crystal & symmetry & system & method & remark & result \\
\hline
PbSnO$_{2}$ & - & sheet, biaxial in-plane strain ε = +4% & PBE0@PBE & doubtful & ionization potential 6.44 eV \\
MgGeO2 & Amm2 & on the lattice of MgSnO2 & rev-vdW-DF2 & - & mean distance to the nearest neighbour 2.017 Å; mean distance from the Ge site to its 5 nearest neighbours 2.218 Å \\
Ir$_{2}$PtNiSi$_{4}$ & Amm2, no. 38 & -3.6% (010) biaxial strain & PBEsol & - & volume 13.2 Å³ per atom \\
ordered W$_{0.5}$Mo$_{0.5}$S$_{2}$ & P-6m2, no. 187 & +1.2% (0001) biaxial strain & PBE+D3(BJ) & - & volume 17.7 Å³ per atom \\
LaSi$_{6}$ & P4/nbm, no. 125 & - & MACE-MPA-0 (machine-learned potential) & - & bulk modulus 98 GPa \\
ZrNb$_{2}$CN$_{2}$ & P3m1, no. 156 & - & PBEsol & - & density of states within about 0.2 eV of the Fermi level 0.426 states/eV per atom \\
NbO$_{2}$ (niobium(IV) oxide) & - & sheet, biaxial in-plane strain ε = +1% & MS2 & - & work function 7.01 eV \\
TiTaC$_{2}$ & C2/m, no. 12 & +0.75% uniaxial deformation along [001] & r2SCAN & - & density of states within about 0.2 eV of the Fermi level 0.274 states/eV per atom; energy relative to the unstrained cell 0.922 meV/atom; uniaxial stress, positive in tension 3.884 GPa \\
Ga$_{2}$ScAlO$_{6}$ & P1, no. 1 & +0.5% (100) biaxial strain & r2SCAN & - & volume 10.8 Å³ per atom \\
CaCu5-type YNi$_{5}$ & - & - & LDA & - & density of states within about 0.2 eV of the Fermi level 1.279 states/eV per atom; largest spin moment on one atom 0.000 μB \\
BaPbZr$_{2}$O$_{6}$ & Cmcm, no. 63 & - & MACE-MPA-0 (machine-learned potential) & - & bulk modulus 107 GPa \\
Re$_{4}$Ag & I4/mmm, no. 139 & - & SevenNet-l3i5 (machine-learned potential) & without LO-TO splitting & highest zone-center phonon frequency 176 cm⁻¹ \\